Computed values

[r2SCAN] hcp elemental magnesium: phonon contribution to the basal-plane electrical resistivity at 300 K = 4.394 μΩ·cm, phonon-limited resistivity along the c axis at 300 K = 3.717 μΩ·cm, EPC constant λ = 0.230, electronic MFP λe (T = 300 K) = 26.92 nm; vs lab value: resistivity 4.5 μΩ cm (hcp, in the basal plane, 293 K), resistivity 3.9 μΩ cm (hcp, along c, 293 K), electron–phonon coupling constant 0.29 (hcp, tunnelling, proximity tunnel effect)
[PBEsol] hexagonal rhenium diboride: phonon contribution to the basal-plane electrical resistivity at 300 K = 12.09 μΩ·cm, phonon-limited resistivity along the c axis at 300 K = 2.834 μΩ·cm, EPC constant λ = 0.219, electronic MFP λe (T = 300 K) = 18.16 nm